Task: estimate the DFT (PBEsol) result for BeHgCdS3 (Imm2).
Answer: direction-averaged hole mass mh (harmonic mean) 0.288 m₀, GH 23.78 GPa, Young's modulus E in the Hill approximation 64.10 GPa, Poisson's ratio νH in the Hill approximation 0.348 and polycrystalline longitudinal sound velocity 4.285 km/s

Q: What does DFT-LDA give for BeAgVO₄ (No. 82) (remark: doubtful)?
A: The direction-averaged hole mass mh (harmonic mean) is 2.238 m₀.

Q: What does MS2 give for MgAg2GeSSe3 (Cm)?
A: The direction-averaged hole mass mh (harmonic mean) is 0.334 m₀.

Q: What does r2SCAN meta-GGA give for CaAl₂Ge₂O₈ (No. 147) (remark: doubtful)?
A: The direction-averaged hole mass mh (harmonic mean) is 5.186 m₀.

Task: estimate the r2SCAN meta-GGA result for BeHgCdTe₃ (No. 44).
Answer: direction-averaged hole mass mh (harmonic mean) 0.198 m₀

Task: estimate the HLE17 result for RaPdF6 (R-3m).
Answer: direction-averaged hole mass mh (harmonic mean) 5.332 m₀

Q: What does DFT (PBEsol) give for BaSn₂S₃ (No. 15)?
A: The direction-averaged hole mass mh (harmonic mean) is 0.783 m₀, the GH is 8.31 GPa, the Young's modulus E in the Hill approximation is 21.85 GPa, the Poisson's ratio νH in the Hill approximation is 0.315 and the polycrystalline longitudinal sound velocity is 2.683 km/s.

Q: What does vdW-DF3-opt1 give for YHfNbO6 (P-31c) (remark: doubtful)?
A: The direction-averaged hole mass mh (harmonic mean) is 1.534 m₀.